According to PBE0-D3(BJ)/SMD//B3LYP-D4, NH3-mediated In–O bond scission in the In2O3 model cluster In(OH)2(H2O)-OIn(OH)2(H2O) in water (3 additional explicit water molecules, 1 M etchant, alternative to the lowest pathway found, incoming group binds to the metal first) (remark: this method missed its lab check; the metal has fewer neighbors than in many solids, so may react far more easily than its film; the metal may hold too few waters; ωB97M-V's barriers on metals are below measured ones; forms with a further bridge, which can be much lower, were left out) has a Gibbs energy barrier at 25 °C (largest rise from the reactants or any minimum reached first) of 42.0 kJ/mol.
According to harmonic transition-state theory on RPBE//rev-vdW-DF2, the NH3* + Cl* -> NH2* + HCl* step on the Al-terminated Ni2Al3(10-11) slab (remark: a lower minimum lies just before the saddle) has a log10 of the forward rate constant in s⁻¹ (200 °C, per site at unit coverages) of -4.2, a log10 of the forward rate constant in s⁻¹ (300 °C, per site at unit coverages) of -1.4 and a log10 of the forward rate constant in s⁻¹ (400 °C, per site at unit coverages) of 0.6.
At the harmonic transition-state theory on rev-vdW-DF2 level, the reaction CH3CH2I* → CH3CHI* + H* on Ir(111) precovered with 1.9 (EtCp) per nm² (1.61 nm² cell) (remark: this method missed its lab check on clean surfaces' barriers; may be too fast, as any rise to the separated fragments isn't counted; a reactant or product has no intact minimum) shows a log10 of the forward rate constant in s⁻¹ (200 °C) of 2.6, a log10 of the forward rate constant in s⁻¹ (300 °C) of 4.3 and a log10 of the forward rate constant in s⁻¹ (400 °C) of 5.5.
According to LAK with a full core hole on r2SCAN geometries, an O atom (neighbours Zn at 1.98 Å (which has 4 O), Zn at 2.00 Å (5 O), In at 2.21 Å (6 O), In at 2.36 Å (6 O)) in amorphous In-Zn-O with In:Zn = 1:2 (quenched structure 7, no defects, broadening of 1 eV, energy axis shifted so the ZnO peak matches experiment) (remark: not checked against measurements; a learned potential made the glass) has a peak cross-section of the O K-edge absorption (1st of 3 peaks) of 0.80 Mb, a peak cross-section of the O K-edge absorption (2nd of 3 peaks) of 1.00 Mb and a peak cross-section of the O K-edge absorption (3rd of 3 peaks) of 0.34 Mb.
According to HSE06, selenium on the oxygen site in bixbyite In2O3 (space group #206) (μ_tot(q = +3) = 1 μB, μ_tot(q = +2) = 0 μB, q = +2 in a metastable atomic configuration) (remark: it has rearranged away from the named sites; one charge is never the lowest (negative U); the host also self-traps holes; such energies were too low in their lab check) has a vertical emission energy if radiative (hole capture at charge +2) of 0.05 eV and a vertical photoionization energy (hole release from charge +3) of 2.41 eV.
According to HSE06 on r2SCAN+rVV10 geometries, Hf0.5Zr0.5O2:(Mg,W) in the polar Pca2₁ phase, on 3.12% and 3.12% of cation sites respectively (stress-free, one Hf15Zr15MgWO64 SQS, homogeneous ferroelectric reversal along the tetragonal-mediated path) (remark: not checked against measurements; the tetragonal structure is no minimum here, so the path may pass by others) has a switching barrier of 49.6 meV per formula unit.
At the r2SCAN ΔSCF on r2SCAN+rVV10 geometries level, an F atom (bonded to Si; the higher in binding energy of 2 such) of intact adsorbed SiF4 on clean (0001) surface of β-Si3N4 (surface coverage 0.67 nm⁻²) (remark: its lab check passed, but had no case like this; the surface is metastable, as it has a lower form; partly dissociated, with a bond stretched by over 18%; at best metastable, as a reacted form is lower) shows a core-level F 1s binding energy (from the vacuum level of the adsorbate-free surface, calibrated to one measured line) of 693.37 eV.
At the r2SCAN+rVV10//rev-vdW-DF2 level, H2 adsorbed on Co/Si-terminated CoSi(100) precovered with 17.9 H per nm² (1.17 nm² cell) (remark: the same calculation in rev-vdW-DF2 missed its lab check on clean surfaces; the slab's lower magnetic state isn't used) shows an adsorption energy (negative if bound) of -0.06 eV.
At the RPBE//rev-vdW-DF2 level, CH3CHCH2 on nickel-terminated δ-Ni2Si(100) (axes b < a < c) with a pre-existing silicon coverage of 13.4 atoms per nm² (supercell area of 1.05 nm²) (remark: the same calculation in rev-vdW-DF2 missed its lab check on clean surfaces; the surface itself rearranges) shows an adsorption energy (negative if bound) of -0.99 eV and a change in adsorption energy from the clean surface (positive if weaker) of -0.37 eV.
According to r2SCAN molecular dynamics, the recoil ejection of Ti from the surface of clean TiN(100) after replacing N with 3 Cl at 2.8 nm⁻² (Ti kicked along the outward surface normal with 9.7 eV, bonded by 1 Ti-N and 4 Ti-Cl bonds, 0.48 Å beneath the topmost atom, 0.71 nm² supercell, T = 0 K, single trajectory) has a force pulling the Ti back (at 83.67 fs) of 0.93 eV/Å, a force pulling the Ti back (at 106.13 fs) of 0.31 eV/Å, a force pulling the Ti back (at 131.39 fs) of 0.31 eV/Å and a force pulling the Ti back (at 159.46 fs) of 0.28 eV/Å.
According to PBEsol + dilute-defect thermodynamics, an additional atom of silicon in NiSi2 (space group #225) (kick-out configuration on an Ni site) (remark: not checked against measurements; the real crystal may never be dilute in its defects) has an effective formation energy at low temperature (stoichiometric crystal) of 3.77 eV.
According to GGA-PBEsol, the band of the bend of CH bonded to two C and Hf (the 2nd highest in wavenumber of 6 such; one mode per cell) at the reacting site before the step O-H* + (O)2Hf(C5H5)(NMe2)* → (O)3Hf(C5H5)* + HNMe2 (earlier: HfCp(NMe2)3 binds at O-H and loses NMe2 as HNMe2, then the grafted group loses NMe2 as HNMe2 to another O-H) on amorphous SiO2 with a surface OH density of 4.1 nm⁻² (1.5 nm² surface cell) (remark: such values missed their lab check in r2SCAN+rVV10; one small patch, and a learned potential made the glass) has a harmonic wavenumber of 1228 cm-1.